InGaPSb in Pmm2, -1.6% (001) biaxial strain
functional: GGA-PBE
longest distance from In to its first shell of neighbours: 2.792 Å
strain normal to the (001) plane: 1.488 %

InGaPAs in Pmm2, +1.5% (001) biaxial strain
functional: GGA-PBE
longest distance from In to its first shell of neighbours: 2.644 Å
strain normal to the (001) plane: -1.405 %